Calculated properties

Tl$_{4}$TeBr$_{2}$ in I-42d, no. 122; r2SCAN+rVV10; calculated band gap: 1.3 eV
ordered Hg$_{0.25}$Zn$_{0.75}$CO$_{3}$ in R32, no. 155; DFT-r2SCAN; electron effective mass: 0.80 m₀
Al$_{2}$Ag$_{2}$Sr in I4/mmm, no. 139; DFT-r2SCAN; bare Drude plasma energy: 5.70 eV; smallest principal Drude plasma energy ħω_p: 5.36 eV; energy of the lowest plasmon mode: 9.51 eV; localized surface plasmon resonance quality factor −ε$_{1}$/ε$_{2}$ at 633 nm: 0.93; opaque-surface solar absorptance α$_{sol}$: 28 %; daylight transmission at 10 nm thickness: 37 %
Cr$_{2}$Sb$_{3}$ in C2/m, no. 12; DFT-r2SCAN; net spin moment: 0.0 μB/atom
PuInMgCl$_{6}$ in P-31c, no. 163; r2SCAN+U; VBM offset between the two spin channels: 0.28 eV; energy of the other spin channel's band edge above the conduction band minimum: 1.67 eV
Fe2CoCuN in P4/mmm; DFT-r2SCAN; V$_{zz}$(Cu): -1.40 ×10²¹ V/m²; EFG asymmetry parameter η at the Cu site: 0.00; modulus of the copper nuclear quadrupole coupling e²Qq/h: 7.47 MHz; highest NQR transition frequency for Cu: 3.74 MHz; V$_{zz}$(N): 0.32 ×10²¹ V/m²; EFG asymmetry parameter η at the N site: 0.00
Zn$_{5}$CuLa$_{6}$ in Immm, no. 71; DFT-r2SCAN; wavelength of the reflectance dip: 650 nm; minimum reflectance of the dip: 57 %
RbPuBr3 in Pnma; r2SCAN+U; mean atomic volume: 35 Å^3/atom
Rb2BiSbO4 in C2; DFT-r2SCAN; V$_{zz}$(Bi): -63.9 ×10²¹ V/m²; EFG asymmetry parameter η at the Bi site: 0.90; modulus of the bismuth nuclear quadrupole coupling e²Qq/h: 652 MHz; highest NQR transition frequency for Bi: 101 MHz; V$_{zz}$(Sb): -41.0 ×10²¹ V/m²; EFG asymmetry parameter η at the Sb site: 0.61
Sr2Ir4SnAs3 in P-4m2; DFT-r2SCAN; reflectance at 450 nm: 42 %; reflectance at 550 nm: 45 %; reflectance at 633 nm: 53 %; reflectance at 650 nm: 55 %
elemental bismuth in Cmcm, no. 63; r2SCAN+rVV10; smallest bismuth–bismuth separation d$_{min}$: 3.05 Å
NaPH$_{2}$Se$_{2}$ in C2/m, no. 12; r2SCAN+rVV10; energy above the hull (EAH): 6 meV per atom; cohesive energy of the solid: 2.89 eV/atom; D$_{calc}$: 2.99 g/cm3
Ni$_{2}$Sr$_{2}$Ge$_{2}$N in C2/m, no. 12; DFT-r2SCAN; compression modulus: 62 GPa
Lu$_{2}$Ba$_{2}$O$_{5}$ in P4/mmm, no. 123; r2SCAN shifted to the HSE06 gap; index of refraction at 589 nm for light polarized perpendicular to the c-axis: 1.98; n$_{c}$(589 nm): 2.05
WFe4Zn in F-43m; DFT-r2SCAN; plasma frequency: 3.01 eV; RMS Fermi velocity: 2.86 ×10⁵ m/s; interconnect figure of merit ρλ: 17.2 ×10⁻¹⁶ Ω m²; current spin polarisation P: 2 %
CdSn2F6·6H2O in P-1; r2SCAN+rVV10; stiffness coefficient c$_{44}$: 5.2 GPa; stiffness coefficient c$_{55}$: 9.5 GPa; stiffness coefficient c$_{66}$: 5.9 GPa; stiffness coefficient c$_{14}$: 1.1 GPa; stiffness coefficient c$_{15}$: -0.6 GPa; stiffness coefficient c$_{16}$: 3.9 GPa